Calculated properties

Ta on W's site beside a vacancy of Se in free-standing monolayer 2H-WSe2; r2SCAN+rVV10 (remark: not checked against measurements); binding energy of the complex for neutral pair from neutral constituents (positive if bound): 0.07 eV
W_Mo–H_ad defect pair in a free-standing trigonal-prismatic (2H) MoS₂ monolayer; r2SCAN+rVV10 (remark: not checked against measurements); binding energy of the complex for neutral pair from neutral constituents (positive if bound): 0.00 eV